HSE06 gives Mn substituting for As (6-fold site) in As2Se3 [C2/m] (1 in 12) a calculated maximum bandgap in the neighbourhood of the Fermi energy of 0.464 eV, a calculated occupied-unoccupied gap of 0.402 eV, a net magnetic moment of the simulation cell (spin only) of 4 Bohr magnetons and a highest spin magnetic moment among all atomic sites of 4.087 Bohr magnetons. In experiments on undoped As2Se3 (amorphous), the optical gap is 1.76 eV (298 K, Tauc gap). r2SCAN+SOC gives tetragonal Ta-W-Au compound TaW5Au2 [P-4m2] a density of states N(E) averaged over approximately EF ± 0.4 eV of 0.791 states/eV per atom. optB88-vdW predicts that a neutral Ni vacancy defect (VNi) in monoclinic Ca-Ir-Ni compound CaIrNi [C2/m] (36-atom host supercell) has a density of states N(E) averaged over approximately EF ± 0.4 eV of 0.736 states/eV per atom. r2SCAN gives the (11-20) surface of Ba2AuP [R3m] (9.1 Å film) a specific surface energy of 0.43 J/m². r2SCAN+SOC predicts that a (010)-oriented surface of orthorhombic Y-Pd-Cu compound Y6PdCu5 [Cmmm] (thickness t = 14.6 Å) has a work function φ of 3.22 eV. r2SCAN predicts that tetragonal Pt-Ag compound Pt8Ag [I4/mmm] has a density of states N(E) averaged over approximately EF ± 0.2 eV of 1.127 states/eV per atom. PBEsol gives Sb incorporated on the Mg sublattice (SbMg) in akimotoite (MgSiO3) (1 of 14 replaced) (remark: doubtful: the cell isn't fully relaxed) a net magnetic moment of the simulation cell (spin only) of 1 Bohr magnetons and a highest spin magnetic moment among all atomic sites of 0.210 Bohr magnetons. LDA gives the (10-11) surface of Mn2Te3 [P63/mcm] (6.1 Å film) a magnetization M of 1.33 Bohr magnetons per atom. HSE06 predicts that orthorhombic In2SnO5 (indium tin oxide) [Cmcm] has a volume per atom of 14.1 Å3/atom. PET-OMat-S (machine-learned potential) gives a neutral Zn vacancy defect (VZn) (site 1 of 5) in trigonal CdZn5S5Te [P3m1] (relative to the pure elements, supercell of 36 atoms) an E_form of 3.26 eV. SCAN+rVV10 gives a neutral Al vacancy (site 4 of 4) in TiAl7 [C2/m] (32-atom cell, Al-rich) (remark: doubtful: it includes the strain energy of another functional's geometry) an E_form of 1.83 eV. r2SCAN gives a (110)-oriented surface of tetragonal Rh-Pd-Zn-Ga compound RhPdZnGa [P4mm] (thickness t = 12.9 Å) a density of states N(E) averaged over approximately EF ± 0.2 eV of 0.284 states/eV per atom. AM05 gives the (11-20) surface of CoPdNi4 [P3m1] (3.8 Å film) (remark: doubtful: it includes the strain energy of another functional's geometry) a specific surface energy of 2.77 J/m². PBEsol predicts that monoclinic Hf2Mo3Ge4 (hafnium molybdenum germanide) [P21/c] has a lowest optical-branch frequency at the BZ center (negative for an imaginary mode) of 69.27 1/cm. BEEF-vdW gives a neutral In vacancy defect (VIn) (next to 4 Sb) in tetragonal In3NSb2 [I-4m2] (30-atom host supercell) a density of states N(E) averaged over approximately EF ± 0.4 eV of 0.296 states/eV per atom. PET-OMat-S (machine-learned potential) predicts that a (010)-oriented surface of monoclinic Bi3AsSe2 [C2/c] (thickness t = 13.8 Å) has a specific surface energy of 0.23 J/m².